Computed values

Crystal	Theory	Remark	Hopping rate per path for step descent at 25 °C [s⁻¹]	Hopping rate per path for step descent at 100 °C [s⁻¹]	Hopping rate per path for step descent at 250 °C [s⁻¹]	Hopping rate per path for step descent at 400 °C [s⁻¹]
isolated Cr adatom at the B-type step (triangular microfacet) on Rh(111)	transition-state theory on PBEsol	the same calculation in r2SCAN+rVV10 missed its lab check on barriers; the search for paths was incomplete; a saddle lies slightly off the traced path	1200	85000	1.1e+07	1.6e+08